At the the Bethe-Salpeter equation for an X-ray absorption spectrum (on r2SCAN's bands) level, LaZn₂PN₄ (space group I4̄2m) shows a Bethe–Salpeter N 1s photoabsorption cross section at the lowest-energy peak of 1.87 Mb.
At the the Bethe-Salpeter equation for an X-ray absorption spectrum (on r2SCAN's bands) level, chalcopyrite-type CuPN₂ shows a Bethe–Salpeter N 1s photoabsorption cross section at the lowest-energy peak of 3.34 Mb.
At the the Bethe-Salpeter equation for an X-ray absorption spectrum (on r2SCAN's bands) level, WNCl₃ (tungsten nitride trichloride) (space group P1̄) (remark: at one of N's 2 sites) shows a Bethe–Salpeter N 1s photoabsorption cross section at the lowest-energy peak of 3.20 Mb.